First-principles data

Sc$_{4}$ZnGeC$_{2}$ (space group P$\bar{6}$m2, no. 187)
functional: r²SCAN
σ$_{abs}$/V for a small spherical nanoparticle in water at λ = 400–700 nm: 21 μm²/μm³
σ$_{abs}$/V for a small spherical nanoparticle in water at λ = 700–1350 nm: 5.6 μm²/μm³